Simulation summary

Calculations on a Ca(Hf) center (4-fold site) in Hf3Ge2 in P4/mbm (site fraction 1/18) with r2SCAN+SOC (remark: doubtful: it includes the strain energy of another functional's geometry) yield a substitution energy E_sub of 1.6 eV.